tetragonal Ni2B in I4/mcm, (100) slab, 9.9 Å film by r2SCAN meta-GGA -> N(E) within ~0.2 eV of EF 0.663 states/eV per atom
Th3Ge2 in P4/mbm, (101) surface, 5.5 Å film by GGA-PBEsol -> N(E) within ~0.2 eV of EF 1.255 states/eV per atom